Calculated properties

Crystal, System, Theory, Remark, "Core-level N 1s binding energy (from the vacuum level of the adsorbate-free surface, calibrated to one measured line) [eV]"
hydroxylated m-HfO2(-111) slab with 2.3 singly coordinated and 2.3 bridge-bonded OH groups per nm² of surface, "N atom (in C8H20HfN2; bonded to 2 C and Hf) of the adsorbed product of the step O-H* + O-Hf(NEt2)3* → (O)2Hf(NEt2)2* + HNEt2 (earlier: Hf(NEt2)4 binds at O-H and loses NEt2 as HNEt2), surface coverage 0.76 nm⁻²", PBEsol ΔSCF on r2SCAN+rVV10 geometries, "its lab check passed, but had no case like this; the product may have lower forms", 402.53